First-principles data

Compound	Symmetry	System	Method	Remark	Result
IrAl3	#62	substitutional Ge impurity at the Al site (Ge_Al) (site 1 of 2), 1 in 24	HSE06	-	density of states within about 0.4 eV of the Fermi level 0.199 states/eV per atom
TiNb2Ge6	#21	substitutional Sb impurity at the Ge site (Sb_Ge) (next to 5 Ge, 2 Nb and 3 Ti), 1 in 24	N12	-	density of states within about 0.4 eV of the Fermi level 0.366 states/eV per atom
Ir5Sn7	#107	substitutional In impurity at the Sn site (In_Sn) (site 1 of 3), 1 in 21	PBEsol	-	density of states within about 0.4 eV of the Fermi level 0.401 states/eV per atom
BaNb6AgO9	#24	far pair	PBEsol	-	density of states within about 0.4 eV of the Fermi level 0.353 states/eV per atom; interaction energy of the pair (negative for attraction) 0.058 eV
Sc8As3PTe3	#166	neutral vacant Sc site (Va_Sc) (5-fold site), 30-atom cell	r²SCAN+SOC	doubtful: the average over energy may be far from the value at the Fermi level itself, and can even change the other way	density of states within about 0.4 eV of the Fermi level 0.533 states/eV per atom
LaScRhSi2	#119	substitutional Sn impurity at the Si site (Sn_Si), 1 in 10	vdW-DF-cx	-	density of states within about 0.4 eV of the Fermi level 0.435 states/eV per atom
Au6CuInSn8	P-3m1	neutral Au interstitial, 48-atom cell	r²SCAN+SOC	-	density of states within about 0.4 eV of the Fermi level 0.341 states/eV per atom
Ti2Rh9Zn	#123	neutral vacant Ti site (Va_Ti), 48-atom cell	r²SCAN	-	density of states within about 0.4 eV of the Fermi level 0.905 states/eV per atom
Ti2Ir2Co2ZnIn	#115	substitutional Cd impurity at the Zn site (Cd_Zn), 1 in 4	PBEsol	-	density of states within about 0.4 eV of the Fermi level 0.501 states/eV per atom; spin polarisation near the Fermi level 34.04 %; net spin moment of the cell 4.29 μB; largest spin moment on one atom 0.648 μB
FeNi5B6	#38	neutral Fe-on-Ni antisite (Fe_Ni) (site 2 of 3), 36-atom cell	HISS	-	density of states within about 0.4 eV of the Fermi level 0.170 states/eV per atom; spin polarisation near the Fermi level 7.92 %; net spin moment of the cell 8.653 μB; largest spin moment on one atom 2.457 μB
Ti2AlC MAX phase	#194	substitutional Cd impurity at the Ti site (Cd_Ti), 1 in 16	BEEF-vdW	-	density of states within about 0.4 eV of the Fermi level 0.485 states/eV per atom
Ba3CaMg4	P4/mmm	In substituting for Mg (9-fold site), 1 in 16	PBEsol	-	density of states within about 0.4 eV of the Fermi level 0.905 states/eV per atom
FePdNi2N	#123	substitutional Mn impurity at the Fe site (Mn_Fe), 1 in 6	PBEsol	-	density of states within about 0.4 eV of the Fermi level 0.999 states/eV per atom; spin polarisation near the Fermi level -35.23 %; net spin moment of the cell 23.28 μB; largest spin moment on one atom 2.872 μB
ScNiCu	#107	substitutional Pt impurity at the Cu site (Pt_Cu), 1 in 9	r²SCAN	-	density of states within about 0.4 eV of the Fermi level 0.685 states/eV per atom
Ti5Nb3C2N6	Pm	neutral Nb vacancy (next to 1 C and 5 N), 32-atom cell	r²SCAN	-	density of states within about 0.4 eV of the Fermi level 0.356 states/eV per atom
K2Mo3As3	#187	neutral As-on-Mo antisite (As_Mo) (site 1 of 2), 32-atom cell	HSE06	-	density of states within about 0.4 eV of the Fermi level 0.323 states/eV per atom